First-principles data

crystal & system & theory & remark & result \\
\hline
zincblende SiC & Ag-on-Si substitution, net spin 3 μB at charge 0 and 2 μB at charge -1 & DD-r2SCAN & the spin is unsure; such values missed their lab check & vertical luminescence energy for conduction-band electron capture, initial defect charge 0 0.56 eV; vertical excitation energy from the defect level to the CBM, initial charge state -1 1.08 eV; vertical optical emission energy, defect to valence band, charge -1 before capture 1.52 eV; vertical absorption energy for exciting a valence band electron to the defect at charge 0 2.05 eV \\
monoclinic HfO$_2$ & oxygen divacancy, on the O site with 4 Hf neighbours at a mean 2.20 Å and the O site with 4 Hf neighbours at a mean 2.20 Å, net spin 0 μB at charge 0 and 1 μB at charge -1, in a metastable form at charge 0 & HISS & such values missed their lab check & vertical luminescence energy for conduction-band electron capture, initial defect charge 0 0.24 eV; vertical excitation energy from the defect level to the CBM, initial charge state -1 1.74 eV \\